DFT results

crystal & space group & system & theory & remark & result \\
\hline
Ga3AlP4 & P-43m & As on Al's site, an ordered alloy & r²SCAN with HSE06 band edges & a charge may not be stable & (0/1-) charge transition level above the VBM 2.27 eV; (0/1-) charge transition level below the CBM 0.02 eV \\
wurtzite GaN & P63mc & Ca on Ga's site next to Mn on Ga's site, in its lowest form at each charge & DD-r²SCAN & not checked against measurements & (0/1-) charge transition level above the VBM 1.57 eV; shift per unit pressure of the (0/-1) defect level measured from the valence band edge, ET − EV 15 meV/GPa; d[EC − ε(0/-1)]/dP 23 meV/GPa \\